| formula | theory | remark | electron injection barrier [eV] | hole injection barrier [eV] |
|---|---|---|---|---|
| film of fcc Cu(100) on tetragonal BaCu2O2(001) | r²SCAN+rVV10 with HSE06 band edges | this method failed a lab check: a barrier's change between two metals on one substrate | 0.99 | 1.60 |